IrCu (space group P-6m2)
functional: PBE
formation energy per atom: 0.13 eV atom⁻¹

FeVAs2 (space group Pmn21)
functional: PBEsol
formation energy per atom: -0.38 eV atom⁻¹

Sr2HfZrO6 (space group Fm-3m)
functional: PBE
formation energy per atom: -3.27 eV atom⁻¹

NiAgCu2 (space group P2/m)
functional: PET-OMat-S (machine-learned potential)
formation energy per atom: 0.14 eV atom⁻¹

Ga5AlP6 (space group P3m1)
functional: SevenNet-l3i5 (machine-learned potential)
formation energy per atom: -0.45 eV atom⁻¹

HfSn2GeO8 (space group Pm)
functional: SevenNet-l3i5 (machine-learned potential)
formation energy per atom: -2.02 eV atom⁻¹

Pt3Au (space group Pm-3m)
functional: PBEsol
formation energy per atom: 0.06 eV atom⁻¹

TaNb2C3 (space group P-6m2)
functional: PET-MAD-S 1.6 (machine-learned potential)
formation energy per atom: -0.59 eV atom⁻¹

ScIn3Ga2As6 (space group Cm)
functional: PET-OMAD-S+D3(BJ) (machine-learned potential)
formation energy per atom: -0.24 eV atom⁻¹

Mn5SnGe2 (space group Pbam)
functional: PBE
formation energy per atom: 0.07 eV atom⁻¹

rock-salt ZrN
functional: PET-MAD-S 1.6 (machine-learned potential)
formation energy per atom: -1.98 eV atom⁻¹
measured: formation enthalpy -87 kcal/mol (298 K)

GeSnO2 (space group Pmm2)
functional: LDA
remark: doubtful: it includes the strain energy of another functional's geometry
formation energy per atom: -1.30 eV atom⁻¹

SiC (space group P-6m2)
functional: r2SCAN+D3(BJ)
formation energy per atom: 1.07 eV atom⁻¹
measured: SiC (phase not stated): formation enthalpy -15 kcal/mol, or -0.325 eV/atom (298 K)

PbGeCS (space group P3m1)
functional: rev-vdW-DF2
formation energy per atom: 0.40 eV atom⁻¹

CuIn (space group P4/mmm), started as P4/mmm
functional: r2SCAN
remark: doubtful: it includes the strain energy of another functional's geometry
formation energy per atom: 0.13 eV atom⁻¹

Cd3In2SiO8 (space group Cm)
functional: PBE
formation energy per atom: -1.33 eV atom⁻¹